- (101)-oriented BeGeN₂ surface in No. 122, top layer a half layer of N, then Be: r2SCAN outward displacement of the outermost N atoms relative to the slab centre -0.04 Å